Computed values

Formula; Space group; Case; Functional; Result
orthorhombic hafnium titanium vanadium nitride (HfTiV2N4); Pmm2, no. 25; -; TPSS; near-Fermi-level density of states (DOS, window half-width ≈ 0.2 eV) 0.607 states/eV per atom
orthorhombic Cd2Hg2S3Te; Pmmm, no. 47; -; SCAN; near-Fermi-level density of states (DOS, window half-width ≈ 0.2 eV) 0.209 states/eV per atom
rock-salt YS; Fm-3m; -; AM05; "near-Fermi-level density of states (DOS, window half-width ≈ 0.2 eV) 0.455 states/eV per atom; mean Fermi velocity ⟨vF⟩ 8.716 10⁵ m/s"
C; I4/mmm; -; vdW-DF3-opt2; "near-Fermi-level density of states (DOS, window half-width ≈ 0.2 eV) 0.401 states/eV per atom; mean Fermi velocity ⟨vF⟩ 7.807 10⁵ m/s"
trigonal Se2SnTe2Zr; P-3m1, no. 164; same cell size and shape as ZrPtSe2Te2; DFT (r2SCAN); near-Fermi-level density of states (DOS, window half-width ≈ 0.2 eV) 0.256 states/eV per atom
rhombohedral cadmium tin arsenide (CdSn2As2); R-3m, no. 166; -; DFT (LDA); near-Fermi-level density of states (DOS, window half-width ≈ 0.2 eV) 0.295 states/eV per atom
orthorhombic Al2As2NSb; Imm2, no. 44; same cell size and shape as SbGa2NAs2; vdW-DF2; near-Fermi-level density of states (DOS, window half-width ≈ 0.2 eV) 0.308 states/eV per atom
IrPdGe; P4/nmm; +2% biaxial strain in the (100) plane, other dimensions held; DFT (r2SCAN); "near-Fermi-level density of states (DOS, window half-width ≈ 0.2 eV) 0.601 states/eV per atom; E_strain 14.24 meV per atom; average in-plane stress (tensile positive) 6.934 GPa"